Computed values

Formula; Space group; Method; Mean atomic volume [Å³ per atom]
trigonal Ir₉Ti₂Hf; No. 164; DFT (PBEsol); 14.4